Task: estimate the r2SCAN result for AlGa₃Ge₂O₁₀ [No. 8].
Answer: average distance d_avg from Ga to the 6 nearest atoms 2.008 Å and average distance d_avg from Al to the 6 nearest atoms 1.943 Å

Task: estimate the r2SCAN result for BaInGaO₄ [No. 74].
Answer: average distance d_avg from Ga to the 6 nearest atoms 2.064 Å